Formula, Space group, Theory, Cell volume per atom [Å^3/atom]
trigonal Pm2Cd3F12, "P-3, #147", r2SCAN+rVV10, 12.7